Formula, Symmetry, System, Functional, E(ε) − E(0) [meV/atom], Mean in-plane normal stress in the tension-positive convention [GPa]
Pd6GeBi, #166, "under biaxial strain of +3% in the (0001) plane, other dimensions fixed", MACE-MPA-0 (machine-learned potential), 24.04, 7.046
PZT 50/50, #107, "under biaxial strain of +1.5% in the (001) plane, other dimensions fixed", PBEsol, 5.698, 4.821